O vacancy with added S near the interface of HfO2/SiO2 on Si0.75Ge0.25(001) strained to Si, interface 1: top Si₀.₇₅Ge₀.₂₅(001) face/a-SiO₂, site 0.1 Å into the SiO₂ | HISS (remark: one site in one model; one charge is only metastable; the defect moves or rebonds away from this site; includes a wider rearrangement of the stack; the same calculation in HSE06 missed its lab check) | transition level above valence band of Si0.75Ge0.25 (+2/+1) -0.03 eV | transition level above valence band of Si0.75Ge0.25 (+2/0) -1.57 eV | transition level above valence band of Si0.75Ge0.25 (+1/0) -3.11 eV
near-interfacial silicon vacancy in a SiO₂/Si₀.₇₅Ge₀.₂₅ heterostructure ((110) orientation, Si₀.₇₅Ge₀.₂₅ strained in plane to match silicon), 8.7-Å depth into Si₀.₇₅Ge₀.₂₅ relative to interface 1, bonded to 4 Si atoms | hybrid DFT (HSE06) (remark: one site in one model; a nearby site is lower; a lower state of another sort isn't counted; this method missed its lab check) | transition level above valence band of Si0.75Ge0.25 (0/-1) 0.52 eV | transition level below conduction band of Si0.75Ge0.25 (0/-1) 0.38 eV | transition level above valence band of amorphous SiO2 (0/-1) 4.35 eV | transition level below conduction band of amorphous SiO2 (0/-1) 3.13 eV | transition level above valence band of Si0.75Ge0.25 (-1/-2) 0.58 eV | transition level below conduction band of Si0.75Ge0.25 (-1/-2) 0.31 eV